According to DD-r2SCAN, C on Si's site next to Ge on Si's site in alpha-quartz SiO2 (P3221) (net spin 0 μB at charge 0 and 1 μB at charge -1) (remark: one charge is never the lowest (negative U); one vibration describes it poorly; from an extrapolated curve; such values missed their lab check) has a S (q = -1, from the q = 0 geometry) of 87.

According to DD-r2SCAN, the vacancy-vacancy pair (V(O)–V(Zr)) in HfZrO4 (#7) (O site, 2 Hf + 1 Zr neighbours at a mean 2.11 Å, net moment 0 μB at charge +2 and 1 μB at charge +1, metastable form at charge +2) (remark: a lower electronic state was found; one vibration describes it poorly; such values missed their lab check) has a S (q = +2, from the q = +1 geometry) of 25, an accepting-mode phonon energy ħΩ for charge state +2, along the +2/+1 configuration coordinate of 45 meV, a S (q = +1, from the q = +2 geometry) of 150 and an accepting-mode phonon energy ħΩ for charge state +1, along the +2/+1 configuration coordinate of 35 meV.